Calculated properties

Formula, Space group, Case, Functional, Remark, Result
"initially bare α-Al2O3(0001), then modified (O replaced by 2 F: 7.3 per nm²)", -, "recoil ejection of AlF from the surface, kick along the outward normal to the group AlF as a whole with ligands that it shared with its neighbours, which has 2 Al-O, 3 Al-F and 1 F-Al bonds to the surface and whose Al lies 1.30 Å below the highest atom, 1.37 nm² cell at 0 K", RPBE on r2SCAN geometries, not checked against measurements, unrelaxed removal energy of neutral AlF (all atoms fixed) 11.23 eV
alpha-quartz SiO2, P3221, "Ga on Si's site next to Ga on Si's site, charge -1, spin 1/2, about C1 symmetry, nucleus: Si with 4 O at 1.59 to 1.62 Å, 3.99 Å from the atom with the most spin", DD-PBE0 on HSE06 geometries, the isotropic part lacks core polarization, A_iso(²⁹Si) 0.30 MHz; ²⁹Si anisotropic hyperfine parameter b (with A∥ = a + 2b) -0.24 MHz
Si-I, -, "complex formed by gold on a lattice site and boron on a lattice site, spin-polarized, total moment 1 μB at charge state +1 and 2 μB at charge state 0", r²SCAN, "the spin is unsure; other motions may carry the capture; the carrier changes its orbital on the way; such barriers missed their lab check, and real ones can be far lower", "Eb (Marcus), hole capture, q = 0 0.08 eV"
isolated Au atom adsorbed on 1L-MoS₂ at +1.5% biaxial strain, -, -, transition-state theory on HSE06//r2SCAN+rVV10, "the same calculation in r2SCAN+rVV10 missed its lab check on barriers; the prefactor is assumed, and may be tenfold off; only a scale, as the barrier is under 3 kT", jump rate per path along the easiest diffusion direction at 25 °C 3.8e+11 s⁻¹; jump rate per path along the easiest diffusion direction at 100 °C 8.3e+11 s⁻¹; jump rate per path along the easiest diffusion direction at 250 °C 2.2e+12 s⁻¹; jump rate per path along the easiest diffusion direction at 400 °C 4.1e+12 s⁻¹
Al(CH₃CH(CH₂)CH₃)3* → Al(CH₃CH(CH₂)CH₃)2* + CH₃CH(CH₂)CH₃* on the Al-terminated (100) surface of RuAl with 3.7 Cl/nm² preadsorbed, -, periodic surface cell of 1.61 square nanometres, rev-vdW-DF2, -, "breaking Al-C bond distance at the TS 3.79 angstrom; abs(ν_imag) at the TS, rigid slab 63 cm^-1; net charge on the adsorbate at the saddle point (Bader partitioning) -0.52 e; ZPE correction to Ea,fwd -0.02 eV"
GaF3(01-12) with one added GaF3 unit, -, "reaction Ga* + 3 F* + 2 CH3OH(g) → GaF(OCH3)2(g) + 2 HF(g) at the added Ga atom (originally bonded to 6 F), 2.01 nm² cell", rev-vdW-DF2//r2SCAN+rVV10, r2SCAN+rVV10 missed its lab check on which materials etch, net reaction energy per atom removed 2.57 eV
non-crystalline In-Zn oxide of metal composition In:Zn = 2:1, -, "Zn atom (bonded to 4 O; 3.65 Å from the defect) (the higher in coupling of 2 such) at an O vacancy (charge +2; the missing O was bonded to 1 In and 3 Zn; nearest metals Zn at 1.9 Å, Zn at 2.3 Å, Zn at 2.4 Å, In at 2.5 Å and In at 3.3 Å)", r²SCAN, such values missed their lab check; a learned potential made the glass, electric quadrupole interaction constant C_Q(⁶⁷Zn) 14.9 MHz; asymmetry ηQ of the quadrupole coupling tensor 0.59
gas-phase dissociative ionization e⁻ + MoO2(OiPr) → MoO(OiPr) + O⁺ + 2 e⁻, -, -, CCSD(T)//ωB97X-D3(BJ), not checked against measurements; a large triples correction, thermochemical threshold at 0 K 19.95 eV
Zn2SnO4 (P4122) with Ge on 3.12% of the Zn sites (7.7×10²⁰ cm⁻³), -, "periodic array of neutral dopants, site beside 6 O, at the undoped r2SCAN lattice, site symmetry 2, no spin-orbit coupling", TASK on r2SCAN geometries, "not checked against measurements; another form is close in energy, and other methods may prefer it", "root-mean-square matrix element for electron scattering by dopants, multiplied by the cell volume, at wavevector transfer 0.63 Å⁻¹ and 1.11 eV from the band edge 140 eV Å³"
"V_O defect in amorphous In-Sn-Zn oxide, In/Sn/Zn = 1/1/1", -, "EF = E_CBM, μ = ½E(O₂)", HSE06 (relaxed in HSE06), a learned potential made the glass; not checked against measurements, "σ(E_f) over sites, q = +2 0.80 eV"
non-crystalline Ga-Zn oxide of metal composition Ga:Zn = 2:1, -, "O atom (bonded to 3 Ga; 3.08 Å from the defect) at an O vacancy (charge +2; the missing O was bonded to 3 Ga; nearest metals Ga at 2.0 Å, Ga at 2.5 Å, Ga at 3.1 Å, Ga at 3.5 Å and Ga at 3.5 Å)", r²SCAN, such values missed their lab check; a learned potential made the glass, ¹⁷O QCC (C_Q) 5.71 MHz; asymmetry ηQ of the quadrupole coupling tensor 0.41
"Li-Sc co-doped h-BN-like ZnO (4.17% Li, 4.17% Sc of cation sites), constrained to be planar", -, "zero stress, one Zn₄₄Li₂Sc₂O₄₈ special quasirandom structure (SQS)", HSE06 on r2SCAN+rVV10 geometries, not checked against measurements, ΔE vs. wurtzite (B4) 101.8 meV per formula unit
amorphous In-Zn oxide (In:Zn = 1:5), -, "O atom (bonded to 1 In and 3 Zn; 3.98 Å from the defect) at an O vacancy holding one H (charge +1; as H on metal; the missing O was bonded to 2 In and 1 Zn; nearest metals Zn at 2.0 Å, In at 2.1 Å, In at 2.5 Å, Zn at 2.8 Å and Zn at 3.2 Å)", LAK on r2SCAN geometries, such values missed their lab check; a learned potential made the glass, ¹⁷O QCC (C_Q) -3.47 MHz
InGaZnO₄ in the amorphous state, -, "Ga atom (bonded to 4 O; 3.30 Å from the defect) at an O vacancy holding one H (charge -1; as H on metal; the missing O was bonded to 2 In, 1 Ga and 1 Zn; nearest metals In at 1.8 Å, Zn at 1.9 Å, Ga at 2.3 Å, In at 2.6 Å and Zn at 3.0 Å)", r²SCAN, "such values missed their lab check; a learned potential made the glass; it may ionize in a larger cell; metals trap two of the electrons, and in HSE06 such forms are almost never as stable as charge +1; the sign means little, as η is near 1", quadrupole interaction constant C_Q of the ⁷¹Ga nucleus -21.5 MHz; asymmetry ηQ of the quadrupole coupling tensor 0.98
the reaction AlH3(N(CH3)3)* → AlH2(N(CH3)3)* + H* on Al/Rh-terminated RhAl(110) precovered with 15.8 Rh per nm², -, 1.01 nm² cell, rev-vdW-DF2, this method missed its lab check on clean surfaces' barriers; an adsorbed state may be short-lived; it may split as it lands, "ETS − EIS, with the adsorbed reactant as initial state 0.03 eV"
"As-doped β-Ga₂O₃ (C2/m, 1.67% of Ga sites substituted, 6.3×10²⁰ cm⁻³)", -, "periodic neutral impurity centers of C1h symmetry, 6 O in the first coordination shell, pristine r2SCAN lattice vectors, non-SOC calculation", r²SCAN, "not checked against measurements; another form is close in energy, and other methods may prefer it", "valence-band shift ΔEv relative to the undoped crystal, aligned at the host cores -0.017 eV; fraction of spectral weight preserved at the valence band edge 98 %; percentage contribution of arsenic to the valence band maximum (VBM) 0.0 %; conduction-band shift ΔEc relative to the undoped crystal, aligned at the host cores 0.172 eV; conduction-band-edge spectral weight after doping 86 %; As contribution to the conduction band minimum 2.9 %"
monoclinic HfO₂, #14, "complex formed by tungsten replacing hafnium and a vacancy on the oxygen sublattice, 3-fold Hf-coordinated O site, mean distance 2.08 Å, total magnetic moment 1 μB for q = +3 and 2 μB for q = +2", HISS, the spin is unsure; the pair isn't bound at some charges; the host also self-traps holes; such values missed their lab check, emission FWHM at 0 K for hole capture in charge state +2 0.56 eV
C-type Y₂O₃, -, "complex formed by aluminum replacing yttrium and aluminum replacing yttrium, charge -1, spin 1/2, on the Y site with 6 O at a mean 2.28 Å and the Y site with 6 O at a mean 2.28 Å, about C1 symmetry, nucleus: Al with 4 O at 1.82 to 1.86 Å, part of the defect, 3.26 Å from the atom with the most spin", PBEsol on HSE06 geometries, the isotropic part lacks core polarization, ²⁷Al Fermi contact coupling A_iso 44.2 MHz; ²⁷Al anisotropic hyperfine constant b (A∥ = a + 2b) 0.59 MHz
TiSi₂, #63, "Ag solute, chemical potentials bounded by the elemental phases or spontaneous vacancy formation, competing compounds not considered", optB86b-vdW on r2SCAN geometries, the same calculation in r2SCAN missed its lab check, "equilibrium activation energy for diffusion by the Si vacancy mechanism, relative to its most stable site (Ti-rich limit) 0.84 eV; equilibrium activation energy Q for diffusion via Si vacancies in the Si-rich limit, measured from its lowest-energy site 1.69 eV"
"Ge(111), with one H on each top Ge atom", -, "etch step (*Ge)2GeBr2 + HBr(g) → (*Ge)GeBr3 + *GeH (HBr breaking the Ge-Ge back bond; once the site has reacted with 1 HBr), 1.25 nm² cell", RPBE//r2SCAN+rVV10, r2SCAN+rVV10 missed its lab check on barriers, barrier height ΔE‡ above the adsorbed pre-reaction complex 1.85 eV; TS energy relative to isolated reactants 1.87 eV; reverse barrier 1.67 eV
"In-Ga-Zn oxide (amorphous, 2:1:3 metal atomic ratio)", -, "Ga atom (bonded to 4 O; 2.61 Å from the defect) at an O vacancy (charge +2; the missing O was bonded to 3 In and 1 Ga; nearest metals In at 2.2 Å, In at 2.3 Å, In at 2.5 Å, Ga at 2.6 Å and Ga at 3.1 Å)", r²SCAN, such values missed their lab check; a learned potential made the glass, quadrupole interaction constant C_Q of the ⁷¹Ga nucleus -11.9 MHz; asymmetry ηQ of the quadrupole coupling tensor 0.55
rhombohedral perovskite LaAlO₃, -, "strontium replacing lanthanum, lowest-energy structure taken separately for each charge", HSE, "rough, as the host's stress is far from linear; not checked against measurements", "defect relaxation volume in charge state +1 at EF = E_VBM 1.4 Å³; charge-state +1 relaxation volume, Fermi level pinned to the conduction band edge -0.1 Å³"
gaseous Y(tBu)Cl2, -, name: (tert-butyl)dichloroyttrium, CCSD(T)//ωB97X-D3(BJ), not checked against measurements, ionization energy without geometry relaxation 8.09 eV; adiabatic ionization potential 7.37 eV; vertical electron affinity (VEA) 0.72 eV; adiabatic electron affinity 1.17 eV; vertical photodetachment energy of the anion 1.32 eV
cleavage of the Si–O bond by aqueous F⁻ in the SiF₃-OSiH₃ cluster model of SiO₂, -, "1 M etchant, 6 more waters treated explicitly, associative channel", ωB97M-V/C-PCM//B3LYP-D4, this method missed its lab check, ΔGPC relative to isolated reactants (T = 25 °C) -31.8 kJ mol⁻¹
reaction Cu(acac)* + H* → Cu* + Hacac* on Al/Cu-terminated θ-CuAl2(101), -, "Hacac: acetylacetone (enol), acac: acetylacetonate", RPBE//rev-vdW-DF2, this method puts whole depositions too far uphill, reaction energy for separately adsorbed reactants and products 1.11 eV
perovskite SrZrO₃ with 1 Zr replaced by Zn and 2 Sr by La in a supercell of 8 formula units, -, "most stable configuration found, fully relaxed, P1 symmetry, pseudocubic a ≤ b ≤ c", DFT-LDA, the same calculation in PBEsol on the r2SCAN+rVV10 structure missed its lab check, optical relative permittivity parallel to a 4.71; relative permittivity at optical frequencies for E ∥ b 4.78; high-frequency dielectric constant along c 4.76
A-type La₂O₃, -, "complex formed by silicon replacing lanthanum and hydrogen in an interstitial position, charge +2, C1 but nearly Cs symmetry, local vibrational mode: the 2nd highest of 7", r²SCAN, "its lab check passed, but had no case like this; may depend on the cell's size and k-points", harmonic vibrational wavenumber 880 cm^-1; harmonic LVM frequency ω after D-for-H substitution at the defect 878 cm^-1; harmonic wavenumber for ²⁸Si → ³⁰Si isotopic substitution at the Si atom of the defect 867 cm^-1
the reaction MoI4* → MoI3* + I* on Si-terminated Mo3Si(110) precovered with 8.9 Si per nm², -, 1.35 nm² cell, harmonic transition-state theory on optB88-vdW//rev-vdW-DF2, "the same calculation in rev-vdW-DF2 missed its lab check on clean surfaces' barriers; may be too fast, as any rise to the separated fragments isn't counted", log10 k_fwd (s⁻¹) at 200 °C 11.2; log10 k_fwd (s⁻¹) at 300 °C 11.4; log10 k_fwd (s⁻¹) at 400 °C 11.5; log10 of the fraction of gas-phase collisions with the surface that lead to reaction at 300 °C 0.0
the reaction Si3H8* + F* → SiH3SiH2SiH2* + HF* on Si-terminated PtSi(011) (axes b < a < c) precovered with 5.1 F per nm², -, 1.58 nm² cell, harmonic transition-state theory on r2SCAN+rVV10//rev-vdW-DF2, the same calculation in rev-vdW-DF2 missed its lab check on clean surfaces' barriers; it may split as it lands; the surface itself rearranges, "log10 of the forward rate coefficient in s⁻¹ per surface site at 200 °C, for unit coverages of the reactants -9.6; log10 of the forward rate coefficient in s⁻¹ per surface site at 300 °C, for unit coverages of the reactants -5.7; log10 of the forward rate coefficient in s⁻¹ per surface site at 400 °C, for unit coverages of the reactants -2.9"
CHOH on (CH₃)₃CN/Mo(321) at a precoverage of 3.0 (CH₃)₃CN/nm², -, periodic surface cell of 1.67 square nanometres, rev-vdW-DF2, the layer rearranges into a lower form than its reference; the search may have missed a lower arrangement of the layer, "adsorbate net charge from Bader charge analysis -0.97 e; work function change upon adsorption, ΔΦ -0.10 eV; largest harmonic frequency of the adsorbed species 3456 cm^-1"
Si-C bond scission of SiF₃-C₂H₅ by water in aqueous solution (cluster model of an as-made or plasma-exposed low-k film), -, "microsolvated by 3 additional waters, in pure water, associative channel", r2SCAN-D4/SMD//B3LYP-D4, "this method missed its lab check; in ωB97M-V/SMD it lies below a neighboring minimum, so is no barrier from that side", Gibbs free energy of the first transition state (Si-O bond formation) relative to the separated reactants at 25 °C 34.1 kJ mol⁻¹
"interfacial N dangling bond backed by three Al, with F added, in Al₂O₃/Al₀.₂₅Ga₀.₇₅N(0001)", -, 1.3 Å into the Al₀.₂₅Ga₀.₇₅N from its (000-1) nitrogen-face interface with Al₂O₃ (interface 2), HISS, "one site in one model; the site was built around H, so may be tight; a lower structure may be missing; the passivant doesn't stay bonded at the defect; the defect moves or rebonds away from this site; not checked against measurements", "passivation reaction energy relative to F₂ molecules, with the Fermi level at Al₀.₂₅Ga₀.₇₅N midgap (negative if exothermic) -1.89 eV; passivation reaction energy (negative if exothermic) from HF, releasing 1/2 H₂, Fermi level at mid-gap of Al₀.₂₅Ga₀.₇₅N 1.15 eV"